Calculations on a (11-20) slab of β-CuCl (9.3 Å slab) with HSE06 hybrid DFT yield an ionization potential of 6.38 eV.
With DFT (PBE), we obtain for the (11-20) surface of K2Pb2PSb (P3m1) (4.4 Å film) an ionization potential of 3.53 eV.
Calculations on the (11-20) surface of In2PSb (P3m1) (4.4 Å film) with DFT (PBEsol) yield an ionization potential of 5.26 eV.
Calculations on a (110) film of InAs (~11 Å thick) with HSE06@PBE yield an ionization potential of 5.17 eV.